Calculated properties

- Y5Ge3 in Fmmm, In substituting for Ge (9-fold site), 1 in 12: r2SCAN lattice constant a 11.03 Å, lattice constant b 11.09 Å, lattice constant c 13.32 Å, mean distance from the doped site to its 9 nearest neighbours 3.079 Å, change in volume per atom 1.125 %
- YSc<sub>2</sub>CBi in P2/m, No. 10, Bi-site Ge, 1 in every 6 substituted: PET-MAD-S 1.6 (machine-learned potential) substitution energy -0.28 eV
- AgCd<sub>2</sub>GaSe<sub>4</sub> in I-42m, No. 121, (100) facet, 12.0 Å thick film: r2SCAN surface energy 0.57 J/m²
- Hf6C3N2O in C2/m, (100) surface, 13.7 Å film: LDA work function 2.95 eV
- Rb<sub>2</sub>AgTaS<sub>4</sub> in Fddd, No. 70, (010) facet, 10.1 Å thick film: LDA (remark: doubtful: it includes the strain energy of another functional's geometry) surface energy 0.30 J/m²
- Mg6Si2SO in C2/m: r2SCAN density 2.338 g/cm³, mean distance to the nearest neighbour 2.282 Å, lattice constant a 10.89 Å, lattice constant b 6.026 Å, lattice constant c 6.425 Å, β of the conventional cell 122.6 °
- TaMoN in R3m, No. 160, (11-20) facet, 5.9 Å thick film: r2SCAN+SOC work function 3.29 eV
- CsAuF<sub>6</sub> in R-3m, No. 166, (11-20) facet, 12.1 Å thick film: r2SCAN electron affinity 6.35 eV
- cubic perovskite RbMgCl<sub>3</sub>: r2SCAN+rVV10 calculated widest gap near the Fermi level 5.244 eV, calculated gap between filled and empty levels 5.244 eV
- MnIn<sub>2</sub>HfO<sub>6</sub> in R3, No. 146: r2SCAN calculated widest gap near the Fermi level 0.890 eV, calculated gap between filled and empty levels 0.890 eV
- Ti2VMoC4 in R3m: HSE12s density of states within about 0.2 eV of the Fermi level 0.356 states/eV per atom
- CaIrAl<sub>4</sub>Si<sub>2</sub> in P4/mmm, No. 123, Ca-site Sr, 1 in every 4 substituted: PET-MAD-S 1.6 (machine-learned potential) substitution energy -0.14 eV
- Co<sub>2</sub>PdNi in I-4m2, No. 119, (100) facet, 5.4 Å thick film: HSE06 (remark: doubtful: the cells may be in different spin or electronic states, so their differences needn't come from the stated change) magnetic moment 1.37 μB per atom
- HfSe<sub>3</sub> in P2<sub>1</sub>/m, No. 11, Hf-site Lu, 1 in every 8 substituted: MACE-MPA-0+D3(BJ) (machine-learned potential) substitution energy -0.30 eV
- Sn<sub>3</sub>PtS<sub>7</sub>Se in Cm, No. 8: HSE06 calculated widest gap near the Fermi level 1.703 eV, calculated gap between filled and empty levels 1.703 eV
- YbCu<sub>2</sub>Si<sub>2</sub>, (100)-oriented slab, about 8 Å thick, with gold in place of the outermost copper: r2SCAN density of states within about 0.2 eV of the Fermi level 0.395 states/eV per atom